DFT results

formula, space group, theory, states at the Fermi level [per eV per atom]
NiPtZnAl, P4mm, r2SCAN, 0.39
Ca2MgRh2Sn3, No. 8, r2SCAN, 0.42
MgRuO4, No. 30, r2SCAN, 0.28
Ca2PdGa6, No. 12, r2SCAN, 0.32
FeNi7, No. 225, r2SCAN, 0.85
AcMg6In2, No. 123, r2SCAN, 0.34
YScPdZn, P4mm, r2SCAN, 0.59
Ni8Ga2P, No. 71, r2SCAN, 0.56
ScMg2Rh, Cmcm, r2SCAN, 0.55
Y2CuGe3, No. 25, r2SCAN, 0.38
ordered W0.75Mo0.25, No. 63, r2SCAN, 0.40
BiNiO3 (bismuth nickelate), No. 146, r2SCAN+U, 0.15
Pd8SnGe2, No. 12, r2SCAN, 0.37
La2Ni4PdGe3, No. 115, r2SCAN, 0.73
Sb8S3, No. 166, r2SCAN+rVV10, 0.053
La6Zn5, No. 71, r2SCAN, 1.05
Y2CoSb, No. 11, r2SCAN, 0.58
Ca2Pt4AgGa3, No. 115, r2SCAN, 0.35
YZr3C2S2, No. 156, r2SCAN, 0.37
Nb2NiZn, No. 123, r2SCAN, 0.90
YSc2PtAu2In3, No. 38, r2SCAN, 0.43
Ca2YPt, P4mm, r2SCAN, 0.62
Zr5O2N, C2/c, r2SCAN, 0.43
ScMgCuAu, No. 216, r2SCAN, 0.52